r2SCAN+SOC run on ZrRh2Cu (space group #123), neutral Zr vacancy (VZr), pure-element reservoirs, 32-atom supercell (remark: doubtful: it includes the strain energy of another functional's geometry) finished: formation energy = 5.26 eV
r2SCAN run on Sr3Ga2As4 (space group #15), Na atom occupying a Sr lattice site (NaSr) (6-fold site), 1 out of 12 finished: calculated widest gap in the density of states around EF = 1.085 eV, calculated energy gap between occupied and unoccupied states = 0.000 eV